RPBE on rescaled r²SCAN geometries gives an unsupported (101) film with a thickness of 1.88 nm, made of Al-Hf compound Al3Hf [I4/mmm] (D0₂₂ phase, N = 21 layers, Al-terminated both sides, cut at 0.90 Å above the next Al layer) (remark: not checked against measurements; partly reconstructed from the ideal cut) an E − E_bulk per atom (0 K, μ of excess atoms set to that of metallic Al) of 0.151 eV/atom and a 0 K surface excess energy per nominal area with a metallic Al reservoir for off-stoichiometric atoms of 1.31 J m⁻².